Computed values

- amorphous In-Zn-O with In:Zn = 5:1, In atom (bonded to 5 O; 3.69 Å from the defect) at interstitial H (charge -1; as H on metal; nearest metals In at 1.8 Å, In at 1.9 Å, In at 3.0 Å, In at 3.5 Å and Zn at 3.6 Å): LAK on r2SCAN geometries (remark: such values missed their lab check, which had only other elements; a learned potential made the glass; usually not the lowest form at this charge) ¹¹⁵In quadrupolar coupling constant C_Q 214 MHz
- amorphous In-Zn-O with In:Zn = 2:1, In atom (bonded to 6 O; 2.49 Å from the defect) at interstitial H (charge -1; as a hydroxyl; nearest metals Zn at 2.5 Å, In at 2.5 Å, Zn at 2.5 Å, In at 2.9 Å and Zn at 3.1 Å): HSE06 on r2SCAN geometries (remark: such values missed their lab check, which had only other elements; a learned potential made the glass; it may ionize in a larger cell; metals trap two of the electrons, and in HSE06 such forms are almost never as stable as charge +1) ¹¹⁵In quadrupolar coupling constant C_Q -119 MHz
- amorphous In-Ga-O with In:Ga = 1:2, In atom (bonded to 5 O; 3.76 Å from the defect) at interstitial H (charge +1; as a hydroxyl; nearest metals Ga at 2.2 Å, Ga at 2.4 Å, Ga at 2.5 Å, In at 2.9 Å and Ga at 3.3 Å): LAK on r2SCAN geometries (remark: such values missed their lab check, which had only other elements; a learned potential made the glass) ¹¹⁵In quadrupolar coupling constant C_Q 396 MHz
- amorphous In-Ga-O with In:Ga = 2:1, In atom (bonded to 6 O; 3.74 Å from the defect) at an O vacancy holding two H (charge 0; as two H on metals; the missing O was bonded to 2 In and 1 Ga; nearest metals Ga at 1.9 Å, In at 2.0 Å, In at 2.1 Å, In at 3.4 Å and In at 3.8 Å): HSE06 on r2SCAN geometries (remark: such values missed their lab check, which had only other elements; a learned potential made the glass; the structure isn't a minimum in HSE06; includes a lasting rearrangement of the glass; the sign means little, as η is near 1) ¹¹⁵In quadrupolar coupling constant C_Q 304 MHz
- amorphous indium gallium zinc oxide with an atomic ratio of In:Ga:Zn = 3:1:1, In atom (bonded to 6 O; 3.75 Å from the defect) at an O vacancy holding one H (charge +1; as H on metal; the missing O was bonded to 2 In and 2 Zn; nearest metals Zn at 1.9 Å, Zn at 1.9 Å, In at 2.1 Å, In at 2.5 Å and Zn at 3.7 Å): LAK on r2SCAN geometries (remark: such values missed their lab check, which had only other elements; a learned potential made the glass; the sign means little, as η is near 1) ¹¹⁵In quadrupolar coupling constant C_Q 101 MHz
- amorphous indium gallium zinc oxide with an atomic ratio of In:Ga:Zn = 3:2:1, In atom (bonded to 5 O at 2.08 to 2.16 Å), defect-free, quenched sample 6: r2SCAN with semicore states (remark: such values missed their lab check, which had only other elements; a learned potential made the glass) ¹¹⁵In quadrupolar coupling constant C_Q -141 MHz